Q: What does r2SCAN shifted to the HSE06 gap give for orthorhombic FrCuAlF6 (Imma, no. 74)?
A: The refractive index in the long-wavelength limit is 1.47, the optical dielectric constant is 2.17, the refractive index at 589 nm is 1.48, the long-wavelength refractive-index anisotropy is 0.040, the birefringence (λ = 589 nm) is 0.044 and the Abbe no. is 93.

Task: estimate the r2SCAN result for monoclinic Cu3Ag (P2_1/m, no. 11).
Answer: orbital-resolved DOS at EF for Cu 3d (eV⁻¹ per Cu atom) 0.096 and orbital-resolved DOS at EF for Ag 4d (eV⁻¹ per Ag atom) 0.049

Q: What does r2SCAN give for tetragonal SrLa2In9 (P4/mmm, no. 123)?
A: The mean Bader charge on strontium atoms is 1.24 e, the mean Bader charge on lanthanum atoms is 1.23 e and the mean Bader charge on indium atoms is -0.41 e.

Q: What does r2SCAN give for tetragonal Y5Zn4Al (P4/mmm, no. 123)?
A: The average interband dielectric loss factor ε″ over the 800–2500 nm band is 15.